DFT results

Ta2Se3 [P21/m], -2.4% biaxial strain in the (100) plane by r²SCAN -> lowest optical-branch frequency at the BZ center (negative for an imaginary mode) 76.94 1/cm
Na2MgZnSbAs [Pmm2] by GGA-PBEsol -> highest zone-center phonon frequency of the computed cell 265.0 1/cm
Hg$_7$STe$_6$ [R-3m, no. 166] by r²SCAN -> enthalpy of formation -0.04 eV atom⁻¹
SnHgNa$_2$S$_3$Te [Cm, no. 8] by r²SCAN (remark: without LO-TO splitting) -> ω$_{max}$(Γ) 345 1/cm
Al$_2$GaInN$_4$ [P-42m, no. 111], (001) biaxial strain, ε = +2% by PBEsol+D3(BJ) -> volume per atom 11.9 A^3/atom
C54 TiSi$_2$ [Fddd, no. 70], (010) biaxial strain, ε = +2% by HISS -> calculated E$_{gap}$ 0.00 eV; vs lab value: unstrained TiSi2 (face-centred orthorhombic, Fddd): band gap 0 eV (a metal, no gap)
BiBa$_4$P$_3$O$_{10}$ [P1, no. 1] by GGA-PBEsol -> enthalpy of formation -2.36 eV atom⁻¹
Al$_2$GaP$_3$ [Imm2, no. 44] by PET-OMAD-S (machine-learned potential) -> K$_0$ 81 GPa
IrSr$_2$O$_3$ [Immm, no. 71] by SevenNet-0 (machine-learned potential) (remark: without LO-TO splitting) -> ω$_{max}$(Γ) 540 1/cm
BaCaBiPO6 [R3] by MACE-MPA-0+D3(BJ) (machine-learned potential) -> K$_0$ 119 GPa
3R-Lu$_2$CCl$_2$, at p = 4.5 GPa by N12-SX -> calculated minimum direct energy gap 1.491 eV
AgNiTi$_2$ [P4mm, no. 99] by GGA-PBEsol (remark: without LO-TO splitting) -> ω$_{max}$(Γ) 309 1/cm